Simulation summary

[WC] orthorhombic Zn₂SnMgO₄ [Pmm2]: conduction-band effective mass = 0.53 m_0
[MS-B86bl] cubic Pb₄SO₃ [P4̄3m]: ΔH_f = -0.59 eV per atom
[r²SCAN] tetragonal Zn₂CuCaSe₄ [I4̄2m] (remark: doubtful: the average over energy may be far from the value at the Fermi level itself, and can even change the other way): density of electronic states g(E) within roughly 0.2 eV on either side of the Fermi level = 0.967 states/eV per atom
[LDA] cubic RbCs₂AsF₆ [Fm3̄m]: atomic volume = 19.2 Å^3/atom